Calculated properties

HSEsol predicts that the (11-20) RbNaHgF6 surface (No. 149) (slab thickness = 8.8 Å) has an ionization potential of 8.25 eV.
HSE06+D3(BJ) gives a P atom occupying a S lattice site (next to 3 Sn) in Sn2Mo2S5Se3 (No. 8) (1/15 substitution) (remark: doubtful) a net spin moment of the cell of 0.000 μB and a largest spin moment on one atom of 0.012 μB.
DFT-LDA gives Sc3RuCoAl2Ga2 (Pm) (remark: doubtful: it includes the strain energy of another functional's geometry) an energy of mixing from Sc3RuCoGa4 and Sc3RuCoAl4 in the P-6 structure of -24.44 meV/atom.
GGA-PBEsol gives BeCd3S2Te2 (No. 160) (remark: without LO-TO splitting) a highest zone-center phonon of 574 cm-1.
GGA-PBEsol predicts that TaW5Mo4 (No. 123) has a computed band gap of 0.00 eV.
SevenNet-0 (machine-learned potential) predicts that La4SnPb3O4 (No. 107) has a bulk modulus of 51 GPa.
vdW-DF2 gives HfTa2WC4 (No. 8) a volume of 11.9 Å³/atom.
r²SCAN gives Hf5Nb3In4 (No. 8) a shear modulus (Hill average) of 44.90 GPa, a Young's modulus (Hill average) of 120.2 GPa, a Poisson's ratio (Hill average) of 0.339, a longitudinal speed of sound in a polycrystal of 4.100 km/s, a transverse speed of sound in a polycrystal of 2.026 km/s and an elastic Debye temperature of 246.9 K.
r2SCAN+D3(BJ) gives a nanosheet of HfTiTe4 (No. 10) (1L) a cleavage energy of 0.39 J/m2.
GGA-PBEsol predicts that a neutral missing C atom (next to 2 Si and 2 Ti) in TiSiC2 (No. 115) (32-atom supercell, referenced to the pure elements) has a formation energy of 1.38 eV.
HSE predicts that the (100) ScIn3GaN5 surface (No. 44) (slab thickness = 5.2 Å) (remark: doubtful: the cells may differ in a second way, such as a distortion that only some of them made, so their differences needn't come from the stated change) has a computed band gap of 0.61 eV.
PET-OMAD-S (machine-learned potential) gives In4NPAs2 (No. 25) an elastic Debye temperature of 265.4 K.